Computed values

| compound | symmetry | case | theory | total magnetic moment per cell [μB] | maximum local spin moment [μB] |
|---|---|---|---|---|---|
| NiTeO2 | P1 | neutral O vacancy (site 7 of 8), 32-atom cell | rMS-RPBEl | 0.000 | 1.373 |
| SO3 | No. 14 | S-site vanadium, substitution level 1/8 | rVV10 | 1 | 0.367 |
| NbV2Al | Fm-3m | W substituting for Nb, 1 in 8 | HSE | 1 | 2.341 |
| PH4I | No. 129 | P-site Si, substitution level 1/8 | v2-sregTM | 0.974 | 0.074 |